{"compound": "low-density amorphous InGaZnO4 (5.24 g/cm³)", "system": "O atom (bonded to 2 In and 2 Zn; 3.08 Å from the defect) at an O vacancy (charge 0; the missing O was bonded to 2 In and 1 Ga; nearest metals In at 1.7 Å, In at 1.8 Å, Ga at 2.2 Å, Ga at 2.9 Å and In at 3.4 Å)", "method": "HSE06 on r2SCAN geometries", "remark": "such values missed their lab check; a learned potential made the glass", "NQCC C_Q for ¹⁷O [MHz]": 3.03}